DFT results

Within r2SCAN+rVV10 with HSE06 band edges, bcc V (110) on top of cubic BP (110) (remark: this method failed a lab check: a barrier's change between two metals on one substrate) is found to have an n-type Schottky barrier height of 1.02 eV and a p-type Schottky barrier height of 0.93 eV.

monoclinic CuAl (10-1) on top of trigonal BaMg2Sb2 (0001) was studied in r2SCAN+rVV10 with HSE06 band edges (remark: this method failed a lab check: a barrier's change between two metals on one substrate), where its n-type Schottky barrier height equals 0.41 eV and its p-type Schottky barrier height equals 0.75 eV.

Within r2SCAN+rVV10 with HSE06 band edges, Fm-3m YB12(100) on P-1 HfZrO4(001) [baddeleyite (001)] (remark: this method failed a lab check: a barrier's change between two metals on one substrate) is found to have an n-type Schottky barrier height of 0.95 eV and a p-type Schottky barrier height of 4.42 eV.

Within r2SCAN+rVV10 with HSE06 band edges, Au(111) on NaTaO3(120) (orthorhombic perovskite structure) is found to have an n-type Schottky barrier height of 0.88 eV.

Within r2SCAN+rVV10 with HSE06 band edges, hexagonal Ho (10-10) on top of monoclinic LuNbO4 (010) (remark: this method failed a lab check: a barrier's change between two metals on one substrate; 4f levels left out) is found to have an n-type Schottky barrier height of 0.58 eV and a p-type Schottky barrier height of 4.62 eV.

hexagonal Co (0001) on top of hexagonal ZnO (0001)A was studied in r2SCAN+rVV10 with HSE06 band edges (remark: this method failed a lab check: a barrier's change between two metals on one substrate), where its n-type Schottky barrier height equals 0.59 eV and its p-type Schottky barrier height equals 1.93 eV.

Within r2SCAN with HSE06 band edges, Na on diamond(111) (remark: this method failed its lab check) is found to have an n-type Schottky barrier height of 3.56 eV and a p-type Schottky barrier height of 1.74 eV.

Within r2SCAN+rVV10 with HSE06 band edges, the Li2O (111) (antifluorite type)–Sr (001) interface is found to have an n-type Schottky barrier height of 3.19 eV.